## Co3PdNi3 in I4mm
MACE-MPA-0 (machine-learned potential) results
bulk elastic modulus: 203 GPa

## Ti2WSi2, (101) thin film, about 11 Å thick (on the ordered crystal's own axes), with Zr for the outermost Ti
LDA results
E_vac − EF: 3.86 eV

## FeCoZn in No. 107, (100) slab, 11.4 Å film
r2SCAN results
mean NN distance: 2.403 angstrom
separation of the film's two opposite outermost atomic planes: 10.40 angstrom
shortest interatomic distance: 2.297 angstrom

## Ba3Sn2BiO9 in P-3m1, neutral Ba vacancy (site 2 of 2), 30-atom cell
HSE06 results
remark: doubtful: the average over energy may be far from the value at the Fermi level itself, and can even change the other way
D(E) averaged from about 0.4 eV below to about 0.4 eV above EF: 0.138 states/eV per atom

## Mn4GaC2As in No. 187, (11-20) slab, 4.4 Å film
r2SCAN results
D(E) averaged from about 0.2 eV below to about 0.2 eV above EF: 0.355 states/eV per atom
spin polarization ratio near the Fermi energy: 9.16 %
maximum atom-resolved spin moment: 3.017 μ_B

## Zr3Ti3CoSe2 in P-62m
HSE06 results
E_f: -0.76 eV/atom

## BaSe3 in No. 63
LAK results
remark: doubtful: it includes the strain energy of another functional's geometry
E_f: -1.14 eV/atom

## MgZn3SSe3 in Cm
rev-vdW-DF2 results
theoretical max. energy gap near EF: 1.586 eV
theoretical ε(lowest unoccupied) − ε(highest occupied): 1.586 eV